DFT results

Within DFT (r2SCAN), Li₂Si [#166] is found to have a magnetic moment per atom of 0.00 Bohr magnetons per atom.
Within HSE06+D3, Na₉H₄F₅ [#59] is found to have a magnetic moment per atom of 0.00 Bohr magnetons per atom.
Within vdW-DF3-opt2, Sc₂CCl₂ [#166] is found to have a magnetic moment per atom of 0.00 Bohr magnetons per atom.
Within DFT-PBEsol, Cd₃Li [#139] is found to have a magnetic moment per atom of 0.00 Bohr magnetons per atom.
Within DFT (r2SCAN), RuCeH₃ [#221] is found to have a magnetic moment per atom of 0.22 Bohr magnetons per atom.
Within DFT (r2SCAN), AgLuS₂ [#62] is found to have a magnetic moment per atom of 0.00 Bohr magnetons per atom.
Within DFT-PBEsol, PbBaF₆ [#148] is found to have a magnetic moment per atom of 0.00 Bohr magnetons per atom.
Within DFT (r2SCAN), ordered Hg₀.₂₅Cd₀.₇₅Se [#12] is found to have a magnetic moment per atom of 0.00 Bohr magnetons per atom.
Sn₂CuIrTi₂ [#122] was studied in DFT (r2SCAN), where its magnetic moment per atom equals 0.00 Bohr magnetons per atom.
Within DFT (r2SCAN), SnBa₂BrF₅ [#99] is found to have a magnetic moment per atom of 0.00 Bohr magnetons per atom.
Cs2ZnF4 [I4/mmm] was studied in DFT (r2SCAN), where its magnetic moment per atom equals 0.00 Bohr magnetons per atom.
Within r2SCAN+rVV10, HgSbS₃ [#2] is found to have a magnetic moment per atom of 0.00 Bohr magnetons per atom.